DFT results

| Compound | Space group | Theory | Result |
|---|---|---|---|
| CsNa2Ge17 | Fd-3m | DFT (r2SCAN) | unscreened Drude plasma energy 2.47 eV; position of the lowest plasmon resonance 1.36 eV; transparency window width above the plasmon energy 0.00 eV; solar absorptance of an opaque sample 56 %; T<sub>lum</sub> (film thickness 10 nm) 37 %; ⟨ε<sub>2</sub>^inter⟩ (800–2500 nm) 13 |
| tetragonal In<sub>2</sub>AsSe | No. 123 | DFT (r2SCAN) | unscreened Drude plasma energy 6.03 eV; lowest bare plasma energy over all polarisations 5.93 eV; position of the lowest plasmon resonance 14.71 eV; solar absorptance of an opaque sample 47 %; T<sub>lum</sub> (film thickness 10 nm) 31 %; width of the energy range where the principal components of Re ε differ in sign 0.00 eV |
| Pd3CrS4 | P-43m | DFT (r2SCAN) | unscreened Drude plasma energy 2.97 eV; position of the lowest plasmon resonance 0.79 eV; transparency window width above the plasmon energy 0.00 eV; solar absorptance of an opaque sample 61 %; T<sub>lum</sub> (film thickness 10 nm) 42 %; ⟨ε<sub>2</sub>^inter⟩ (800–2500 nm) 7.0 |
| tetragonal Ru<sub>3</sub>ZrHf<sub>2</sub> | No. 123 | DFT (r2SCAN) | unscreened Drude plasma energy 4.35 eV; lowest bare plasma energy over all polarisations 4.23 eV; position of the lowest plasmon resonance 12.57 eV; solar absorptance of an opaque sample 47 %; T<sub>lum</sub> (film thickness 10 nm) 22 %; width of the energy range where the principal components of Re ε differ in sign 0.00 eV |
| hexagonal InZnRh | No. 189 | DFT (r2SCAN) | unscreened Drude plasma energy 5.46 eV; lowest bare plasma energy over all polarisations 5.10 eV; position of the lowest plasmon resonance 12.76 eV; localised surface plasmon Q factor (−ε<sub>1</sub>/ε<sub>2</sub>) for 633 nm light 0.28; solar absorptance of an opaque sample 36 %; T<sub>lum</sub> (film thickness 10 nm) 25 % |
| hexagonal Zr<sub>5</sub>Sb<sub>3</sub>Se | No. 193 | DFT (r2SCAN) | unscreened Drude plasma energy 3.06 eV; lowest bare plasma energy over all polarisations 2.69 eV; position of the lowest plasmon resonance 18.14 eV; localised surface plasmon Q factor (−ε<sub>1</sub>/ε<sub>2</sub>) for 633 nm light 0.30; solar absorptance of an opaque sample 44 %; T<sub>lum</sub> (film thickness 10 nm) 33 % |
| hexagonal In<sub>5</sub>Ca<sub>3</sub>Br<sub>12</sub> | No. 189 | r2SCAN+rVV10 | unscreened Drude plasma energy 1.27 eV; lowest bare plasma energy over all polarisations 0.74 eV; position of the lowest plasmon resonance 0.91 eV; interband transition threshold 0.31 eV; transparency window width above the plasmon energy 1.85 eV; solar absorptance of an opaque sample 84 % |
| monoclinic Cu<sub>3</sub>PtPd | No. 12 | DFT (r2SCAN) | unscreened Drude plasma energy 5.64 eV; lowest bare plasma energy over all polarisations 5.15 eV; localised surface plasmon Q factor (−ε<sub>1</sub>/ε<sub>2</sub>) for 633 nm light 0.59; solar absorptance of an opaque sample 32 %; T<sub>lum</sub> (film thickness 10 nm) 24 %; width of the energy range where the principal components of Re ε differ in sign 0.00 eV |
| tetragonal YbFr<sub>2</sub>F<sub>4</sub> | No. 139 | DFT (r2SCAN) | unscreened Drude plasma energy 1.32 eV; lowest bare plasma energy over all polarisations 1.25 eV; position of the lowest plasmon resonance 0.83 eV; interband transition threshold 8.84 eV; transparency window width above the plasmon energy 8.00 eV; solar absorptance of an opaque sample 90 % |
| hexagonal BeTi<sub>6</sub>Sb<sub>2</sub> | No. 189 | DFT (r2SCAN) | unscreened Drude plasma energy 2.24 eV; lowest bare plasma energy over all polarisations 1.41 eV; position of the lowest plasmon resonance 17.39 eV; solar absorptance of an opaque sample 46 %; T<sub>lum</sub> (film thickness 10 nm) 25 %; width of the energy range where the principal components of Re ε differ in sign 0.00 eV |
| Mg4AgAu2 | R-3m | DFT (r2SCAN) | unscreened Drude plasma energy 6.07 eV; lowest bare plasma energy over all polarisations 5.08 eV; position of the lowest plasmon resonance 8.36 eV; localised surface plasmon Q factor (−ε<sub>1</sub>/ε<sub>2</sub>) for 633 nm light 1.5; solar absorptance of an opaque sample 23 %; T<sub>lum</sub> (film thickness 10 nm) 33 % |
| tetragonal Au<sub>4</sub>MgLa<sub>2</sub>Si<sub>3</sub> | No. 115 | DFT (r2SCAN) | unscreened Drude plasma energy 4.29 eV; lowest bare plasma energy over all polarisations 3.99 eV; position of the lowest plasmon resonance 12.91 eV; solar absorptance of an opaque sample 46 %; T<sub>lum</sub> (film thickness 10 nm) 25 %; width of the energy range where the principal components of Re ε differ in sign 0.00 eV |
| orthorhombic Rh<sub>3</sub>NbHf<sub>4</sub> | No. 47 | DFT (r2SCAN) | unscreened Drude plasma energy 4.36 eV; lowest bare plasma energy over all polarisations 3.07 eV; position of the lowest plasmon resonance 12.43 eV; localised surface plasmon Q factor (−ε<sub>1</sub>/ε<sub>2</sub>) for 633 nm light 0.25; solar absorptance of an opaque sample 38 %; T<sub>lum</sub> (film thickness 10 nm) 25 % |
| orthorhombic Au<sub>5</sub>Cu | No. 65 | DFT (r2SCAN) | unscreened Drude plasma energy 8.02 eV; lowest bare plasma energy over all polarisations 7.85 eV; localised surface plasmon Q factor (−ε<sub>1</sub>/ε<sub>2</sub>) for 633 nm light 1.7; solar absorptance of an opaque sample 22 %; T<sub>lum</sub> (film thickness 10 nm) 48 %; width of the energy range where the principal components of Re ε differ in sign 0.00 eV |
| Hf4MoGe3 | I4/mcm | DFT (r2SCAN) | unscreened Drude plasma energy 2.84 eV; lowest bare plasma energy over all polarisations 2.52 eV; position of the lowest plasmon resonance 19.18 eV; solar absorptance of an opaque sample 47 %; T<sub>lum</sub> (film thickness 10 nm) 28 %; width of the energy range where the principal components of Re ε differ in sign 0.00 eV |
| BaAg2Sb2 | P4/nmm | r2SCAN+rVV10 | unscreened Drude plasma energy 4.20 eV; lowest bare plasma energy over all polarisations 2.05 eV; position of the lowest plasmon resonance 1.69 eV; transparency window width above the plasmon energy 0.00 eV; solar absorptance of an opaque sample 51 %; T<sub>lum</sub> (film thickness 10 nm) 33 % |
| tetragonal AlW<sub>4</sub>Nb<sub>5</sub> | No. 123 | DFT (r2SCAN) | unscreened Drude plasma energy 4.48 eV; lowest bare plasma energy over all polarisations 3.11 eV; position of the lowest plasmon resonance 15.24 eV; localised surface plasmon Q factor (−ε<sub>1</sub>/ε<sub>2</sub>) for 633 nm light 0.13; solar absorptance of an opaque sample 36 %; T<sub>lum</sub> (film thickness 10 nm) 17 % |
| hexagonal Ni<sub>4</sub>CaBaSi<sub>2</sub> | No. 187 | DFT (r2SCAN) | unscreened Drude plasma energy 5.14 eV; lowest bare plasma energy over all polarisations 0.76 eV; position of the lowest plasmon resonance 11.72 eV; localised surface plasmon Q factor (−ε<sub>1</sub>/ε<sub>2</sub>) for 633 nm light 0.26; solar absorptance of an opaque sample 42 %; T<sub>lum</sub> (film thickness 10 nm) 38 % |
| Sn | P6/mmm | DFT (r2SCAN) | unscreened Drude plasma energy 10.33 eV; lowest bare plasma energy over all polarisations 10.07 eV; position of the lowest plasmon resonance 13.60 eV; localised surface plasmon Q factor (−ε<sub>1</sub>/ε<sub>2</sub>) for 633 nm light 0.90; solar absorptance of an opaque sample 15 %; T<sub>lum</sub> (film thickness 10 nm) 10 % |
| BaCaCu10 | Pmmm | DFT (r2SCAN) | unscreened Drude plasma energy 4.56 eV; lowest bare plasma energy over all polarisations 3.64 eV; position of the lowest plasmon resonance 7.40 eV; localised surface plasmon Q factor (−ε<sub>1</sub>/ε<sub>2</sub>) for 633 nm light 0.84; solar absorptance of an opaque sample 30 %; T<sub>lum</sub> (film thickness 10 nm) 38 % |
| tetragonal Ga<sub>2</sub>V<sub>2</sub>Ta | No. 127 | DFT (r2SCAN) | unscreened Drude plasma energy 2.99 eV; position of the lowest plasmon resonance 19.22 eV; solar absorptance of an opaque sample 45 %; T<sub>lum</sub> (film thickness 10 nm) 22 %; ⟨ε<sub>2</sub>^inter⟩ (800–2500 nm) 34 |
| orthorhombic IrTiZr | No. 62 | DFT (r2SCAN) | unscreened Drude plasma energy 2.90 eV; lowest bare plasma energy over all polarisations 2.82 eV; position of the lowest plasmon resonance 14.82 eV; solar absorptance of an opaque sample 46 %; T<sub>lum</sub> (film thickness 10 nm) 24 %; width of the energy range where the principal components of Re ε differ in sign 0.00 eV |
| tetragonal AuLa<sub>4</sub> | No. 87 | DFT (r2SCAN) | unscreened Drude plasma energy 2.92 eV; position of the lowest plasmon resonance 10.61 eV; localised surface plasmon Q factor (−ε<sub>1</sub>/ε<sub>2</sub>) for 633 nm light 0.52; solar absorptance of an opaque sample 34 %; T<sub>lum</sub> (film thickness 10 nm) 23 %; width of the energy range where the principal components of Re ε differ in sign 0.00 eV |
| hexagonal In<sub>3</sub>Ag<sub>2</sub>PdLa<sub>3</sub> | No. 189 | DFT (r2SCAN) | unscreened Drude plasma energy 2.93 eV; lowest bare plasma energy over all polarisations 2.51 eV; position of the lowest plasmon resonance 11.50 eV; localised surface plasmon Q factor (−ε<sub>1</sub>/ε<sub>2</sub>) for 633 nm light 0.04; solar absorptance of an opaque sample 43 %; T<sub>lum</sub> (film thickness 10 nm) 25 % |
| orthorhombic AlGaSc | No. 71 | DFT (r2SCAN) | unscreened Drude plasma energy 4.40 eV; lowest bare plasma energy over all polarisations 3.74 eV; position of the lowest plasmon resonance 15.01 eV; solar absorptance of an opaque sample 43 %; T<sub>lum</sub> (film thickness 10 nm) 24 %; width of the energy range where the principal components of Re ε differ in sign 0.00 eV |
| hexagonal Ru<sub>6</sub>Ta<sub>7</sub>B<sub>8</sub> | No. 175 | DFT (r2SCAN) | unscreened Drude plasma energy 2.51 eV; lowest bare plasma energy over all polarisations 1.69 eV; solar absorptance of an opaque sample 42 %; T<sub>lum</sub> (film thickness 10 nm) 13 %; ⟨ε<sub>2</sub>^inter⟩ (800–2500 nm) 35 |
| cubic IrTiBa<sub>2</sub>O<sub>6</sub> | No. 225 | DFT (r2SCAN) | unscreened Drude plasma energy 2.16 eV; position of the lowest plasmon resonance 0.88 eV; transparency window width above the plasmon energy 1.22 eV; solar absorptance of an opaque sample 75 %; T<sub>lum</sub> (film thickness 10 nm) 59 %; ⟨ε<sub>2</sub>^inter⟩ (800–2500 nm) 0.17 |
| monoclinic Y<sub>4</sub>GeSb<sub>2</sub>Se | No. 10 | r2SCAN+rVV10 | unscreened Drude plasma energy 2.04 eV; lowest bare plasma energy over all polarisations 1.90 eV; position of the lowest plasmon resonance 15.56 eV; solar absorptance of an opaque sample 61 %; T<sub>lum</sub> (film thickness 10 nm) 39 %; width of the energy range where the principal components of Re ε differ in sign 0.00 eV |
| tetragonal CuCa<sub>2</sub>SrBa | No. 123 | DFT (r2SCAN) | unscreened Drude plasma energy 2.71 eV; position of the lowest plasmon resonance 4.17 eV; transparency window width above the plasmon energy 0.00 eV; localised surface plasmon Q factor (−ε<sub>1</sub>/ε<sub>2</sub>) for 633 nm light 0.71; solar absorptance of an opaque sample 40 %; T<sub>lum</sub> (film thickness 10 nm) 50 % |
| orthorhombic ZrHf<sub>2</sub>Ge | No. 63 | DFT (r2SCAN) | unscreened Drude plasma energy 3.38 eV; lowest bare plasma energy over all polarisations 2.12 eV; position of the lowest plasmon resonance 17.92 eV; localised surface plasmon Q factor (−ε<sub>1</sub>/ε<sub>2</sub>) for 633 nm light 0.02; solar absorptance of an opaque sample 46 %; T<sub>lum</sub> (film thickness 10 nm) 25 % |
| Sc3MgZr2 | P4/mmm | DFT (r2SCAN) | unscreened Drude plasma energy 3.15 eV; lowest bare plasma energy over all polarisations 2.00 eV; position of the lowest plasmon resonance 13.95 eV; localised surface plasmon Q factor (−ε<sub>1</sub>/ε<sub>2</sub>) for 633 nm light 0.22; solar absorptance of an opaque sample 39 %; T<sub>lum</sub> (film thickness 10 nm) 27 % |
| orthorhombic In<sub>2</sub>MgAgTe<sub>4</sub> | No. 42 | r2SCAN+rVV10 | unscreened Drude plasma energy 2.80 eV; lowest bare plasma energy over all polarisations 1.06 eV; position of the lowest plasmon resonance 1.42 eV; interband transition threshold 1.50 eV; transparency window width above the plasmon energy 0.08 eV; solar absorptance of an opaque sample 69 % |